Simulation summary

[DLPNO-CCSD(T)/CBS//B3LYP-D4 plus ωB97M-V/SMD solvation] Al–O bond cleavage by F⁻ in the aluminum silicate cluster model Al(OH)2(H2O)-OSi(OH)3 in aqueous solution, 3 added explicit waters, c(etchant) = 1 mol/L, via initial addition of the new group to the metal (remark: this method missed its lab check; includes the metal's uptake of water; the metal may hold too few waters; forms with a further bridge, which can be much lower, were left out): free energy of the pre-reaction complex with respect to the isolated reactants at 25 °C = -7.9 kJ/mol, ΔG‡(TS1) vs. separated reactants (Al–F formation, 25 °C) = 26.3 kJ/mol, ΔG(INT1) at 25 °C relative to separated reactants (scissile bond intact, incoming non-water ligand coordinated to the metal) = -53.9 kJ/mol, Gibbs free energy of TS2 (2 H transfers) relative to the separated reactants at 25 °C = 23.5 kJ/mol, relative Gibbs energy ΔG of INT2 (bond uncleaved, incoming non-water group bound to the metal, 25 °C, separated reactants as zero) = -3.2 kJ/mol, Gibbs free energy of the product complex relative to the separated reactants at 25 °C = -30.9 kJ/mol
[LC-ωPBE-D3(BJ)/SMD//B3LYP-D4] cleavage of the Si–C bond in SiF3-CH2SiH3 (model cluster for SiC or SiCO) by aqueous HF2⁻, associative attack at 1 molar etchant, with 3 more water molecules included explicitly (remark: this method missed its lab check): free energy of the pre-reaction complex with respect to the isolated reactants at 25 °C = 30.0 kJ/mol, ΔG‡(TS1) vs. separated reactants (Si–F formation, 25 °C) = 36.9 kJ/mol, Gibbs free energy at 25 °C of adduct intermediate Int1 referenced to the infinitely separated reactants = 6.5 kJ/mol, free energy of the second transition state (Si–F bond formation and hydrogen transfer) with respect to the isolated reactants at 25 °C = 36.8 kJ/mol, ΔG of the second intermediate vs. separated reactants (adduct, 25 °C) = 29.7 kJ/mol, Gibbs energy of the third transition state relative to the separated reactants (Si-C breaks and 3 H transfers, 25 °C) = 111.4 kJ/mol
[r²SCAN-D4/SMD//B3LYP-D4] oxidation of the Si–Ge bond in the SiGe cluster model Si(OH)3-GeH3 by H2O2 in aqueous solution, with 3 extra water molecules treated explicitly, 1 mol L⁻¹ etchant, oxidation via a multistep mechanism (remark: this method missed its lab check): free energy of the pre-reaction complex with respect to the isolated reactants at 25 °C = 16.4 kJ/mol, Gibbs energy of the addition intermediate at 25 °C measured from the isolated reactants = 54.3 kJ/mol, Gibbs energy of the second transition state relative to the separated reactants (Ge-O forms, Si-Ge breaks, O-O breaks and 2 H transfers, 25 °C) = 47.7 kJ/mol, Gibbs free energy of the product complex relative to the separated reactants at 25 °C = -452.3 kJ/mol
[ωB97M-V/SMD//B3LYP-D4] the aqueous cleavage of the Si-C bond of Si(OH)3-CH2SiH3 (a cluster model of SiC or SiCO) by HF with H3O⁺, 3 further explicit waters, etchant at 1 mol/L, its parts already together, dissociative path (remark: this method missed its lab check): free energy of the pre-reaction complex with respect to the isolated reactants at 25 °C = 25.9 kJ/mol, Gibbs energy at 25 °C of the hydrogen-transfer transition state TS1 with respect to the infinitely separated reactants = 149.8 kJ/mol, IM1 Gibbs energy minus the sum of the isolated reactant Gibbs energies (bond unbroken, T = 25 °C) = 133.2 kJ/mol, Gibbs energy of the second reaction intermediate referenced to the infinitely separated reactants (after bond scission, with no group in its place, 25 °C) = 114.9 kJ/mol, Gibbs free energy of the product complex relative to the separated reactants at 25 °C = -83.0 kJ/mol
[ωB97M-V/C-PCM//B3LYP-D4] Sn-O bond breaking by F⁻(aq) in SnO2 modeled as a Sn(OH)3-OSn(OH)3 cluster, 6 added explicit waters, c(etchant) = 1 mol/L, via initial addition of the new group to the metal (remark: this method missed its lab check; includes the metal's uptake of water; the metal may hold too few waters; forms with a further bridge, which can be much lower, were left out): free energy of the pre-reaction complex with respect to the isolated reactants at 25 °C = -131.3 kJ/mol, G_rel of the Sn–F bond-forming, H-transfer transition state TS1 (25 °C, zero at separated reactants) = -94.4 kJ/mol, ΔG(INT1) at 25 °C relative to separated reactants (scissile bond intact, incoming non-water ligand coordinated to the metal) = -166.3 kJ/mol, TS2 free energy referenced to the free reactants (H-transfer step, T = 25 °C) = -85.3 kJ/mol, relative Gibbs energy ΔG of INT2 (bond uncleaved, incoming non-water group bound to the metal, 25 °C, separated reactants as zero) = -89.5 kJ/mol, Gibbs free energy of the product complex relative to the separated reactants at 25 °C = -118.9 kJ/mol
[ωB97M-V/C-PCM//B3LYP-D4] H3PO4-assisted Si(NHSiH3)2F-NHSiH3 + H2O reaction (aqueous Si–N cleavage, silicon nitride cluster model), associative attack at 1 molar etchant, with 3 more water molecules included explicitly (remark: this method missed its lab check): free energy of the pre-reaction complex with respect to the isolated reactants at 25 °C = 34.6 kJ/mol, Gibbs free energy at 25 °C of adduct intermediate Int1 referenced to the infinitely separated reactants = 37.1 kJ/mol, Gibbs free energy of TS2 (2 H transfers) relative to the separated reactants at 25 °C = 47.0 kJ/mol, ΔG of the second intermediate vs. separated reactants (adduct, 25 °C) = 14.0 kJ/mol, Gibbs free energy of TS3 (H transfer) relative to the separated reactants at 25 °C = 49.8 kJ/mol, G(INT3, adduct) − G(separated reactants) at 25 °C = 18.6 kJ/mol
[ωB97M-V/SMD//B3LYP-D4] the aqueous cleavage of the Ga-P bond of Ga(OH)2(H2O)-PH2 (a cluster model of GaP) by acetic acid, 3 further explicit waters, etchant at 1 mol/L, a path on which the metal first binds the new group (remark: this method missed its lab check; includes the metal's uptake of water; the metal may hold too few waters): free energy of the pre-reaction complex with respect to the isolated reactants at 25 °C = -8.1 kJ/mol, ΔG‡(TS1) vs. separated reactants (Ga–O formation, 25 °C) = 24.2 kJ/mol, ΔG(INT1) at 25 °C relative to separated reactants (scissile bond intact, incoming non-water ligand coordinated to the metal) = -21.8 kJ/mol, TS2 free energy referenced to the free reactants (H-transfer step, T = 25 °C) = 51.8 kJ/mol, relative Gibbs energy ΔG of INT2 (bond uncleaved, incoming non-water group bound to the metal, 25 °C, separated reactants as zero) = -2.6 kJ/mol, Gibbs free energy of the product complex relative to the separated reactants at 25 °C = -21.5 kJ/mol
[r²SCAN-D4/SMD//B3LYP-D4] hydrolysis of the Zr–N bond by liquid water in the ZrF3-NHZr(OH)3 cluster model of an oxidized zirconium nitride surface, hydrolysis in pure water, 3 additional explicit water molecules (remark: this method missed its lab check; includes the metal's uptake of water; the metal may hold too few waters; forms with a further bridge, which can be much lower, were left out): free energy of the pre-reaction complex with respect to the isolated reactants at 25 °C = -169.2 kJ/mol, transition-state Gibbs energy with respect to the separated reactants (Zr–N scission, 25 °C) = -99.9 kJ/mol, Gibbs free energy of the product complex relative to the separated reactants at 25 °C = -212.8 kJ/mol